DFT results

Crystal	Space group	Case	Functional	Electron affinity χ [eV]
(11-20) Cd2ZnS2Se surface	P3m1	film thickness 8.3 Å	PBE0@PBE	3.67
gallium aluminum phosphide Ga4AlP5	-	slab cut parallel to the (100) plane, slab thickness ca. 9 Å, Miller indices {310} referred to the underlying cubic lattice	DFT (PBE)	3.42
yttrium aluminum oxide YAlO3	-	slab cut parallel to the (11-20) plane, slab thickness of about 11 Å, indexed in the ordered cell, O atoms nearest the surface replaced with Se	DFT-LDA	4.51
(11-20) GaAl4As4Sb surface	R3m	film thickness 6.1 Å	DFT (PBEsol)	5.04